{"formula": "MgZn5O6", "sg": "#21", "case": "(010)-plane biaxial strain: +0.8%", "xc": "vdW-DF-cx", "electron effective mass m* [mₑ]": 0.19}
{"formula": "LaScCu2O4", "sg": "#164", "xc": "r2SCAN meta-GGA", "electron effective mass m* [mₑ]": 1.07}
{"formula": "CsInS2", "sg": "R-3m", "xc": "GGA-PBEsol", "electron effective mass m* [mₑ]": 0.20}
{"formula": "Hf3Br2Cl4", "sg": "P3m1", "case": "-1.5% biaxial strain in the (0001) plane", "xc": "r2SCAN+D3(BJ)", "electron effective mass m* [mₑ]": 0.55}
{"formula": "α-AgGaO2", "sg": "R-3m", "case": "+1.6% uniaxial strain along [0001], other dimensions held", "xc": "TASK", "electron effective mass m* [mₑ]": 0.36}
{"formula": "ordered CdSe0.125Te0.875", "sg": "#25", "xc": "LAK", "electron effective mass m* [mₑ]": 0.10}
{"formula": "InGa2Al2P5", "sg": "C222", "xc": "r2SCAN meta-GGA", "electron effective mass m* [mₑ]": 0.37}
{"formula": "Rb2SnCl4I2", "sg": "#139", "xc": "OFR2", "electron effective mass m* [mₑ]": 0.38}
{"formula": "C4H12Br4FeAs", "sg": "#216", "xc": "HSE06+D3", "remark": "doubtful", "electron effective mass m* [mₑ]": 3.43}
{"formula": "NaLiMgZrSe4", "sg": "#10", "xc": "SCAN", "electron effective mass m* [mₑ]": 0.49}
{"formula": "Cs3KF4", "sg": "R3m", "xc": "EV93", "electron effective mass m* [mₑ]": 0.50}
{"formula": "GeSc2S4", "sg": "Cmme", "xc": "r2SCAN meta-GGA", "electron effective mass m* [mₑ]": 0.62}
{"formula": "Ba2Ca4Si3GeO14", "sg": "Pm", "xc": "GGA-PBEsol", "electron effective mass m* [mₑ]": 0.47}
{"formula": "C8H7ClO2Ru", "sg": "#2", "case": "(001)-plane biaxial strain: +1%", "xc": "r2SCAN+D3(BJ)", "remark": "doubtful", "electron effective mass m* [mₑ]": 3.27}
{"formula": "SrCuSF", "sg": "#129", "case": "-2.4% axial strain in the [001] direction", "xc": "GGA-PBEsol", "electron effective mass m* [mₑ]": 0.32}
{"formula": "WGeO4", "sg": "#52", "xc": "r2SCAN meta-GGA", "electron effective mass m* [mₑ]": 1.92}
{"formula": "MgLi2SnS4", "sg": "#121", "xc": "r2SCAN-L", "electron effective mass m* [mₑ]": 0.39}
{"formula": "LiAlSiGeO6", "sg": "#3", "case": "(010) in-plane biaxial strain of +1%, no out-of-plane cell relaxation", "xc": "GGA-PBEsol", "electron effective mass m* [mₑ]": 0.51}
{"formula": "Au2WS4", "sg": "I-42m", "xc": "rev-vdW-DF2", "electron effective mass m* [mₑ]": 0.46}
{"formula": "Li2AgAsI6", "sg": "#148", "xc": "OFR2", "remark": "doubtful", "electron effective mass m* [mₑ]": 0.50}
{"formula": "caesium iodate", "sg": "#160", "xc": "BLYP", "electron effective mass m* [mₑ]": 0.63}
{"formula": "Cu4Sc4Se7S", "sg": "Imm2", "xc": "GGA-PBEsol", "remark": "doubtful", "electron effective mass m* [mₑ]": 1.13}
{"formula": "PbPtO3", "sg": "#63", "xc": "GGA-PBEsol", "remark": "doubtful: the gap is so narrow that the bands may be inverted", "electron effective mass m* [mₑ]": 0.77}
{"formula": "BaSrMgS2I2", "sg": "#63", "xc": "vdW-DF-cx", "electron effective mass m* [mₑ]": 0.41}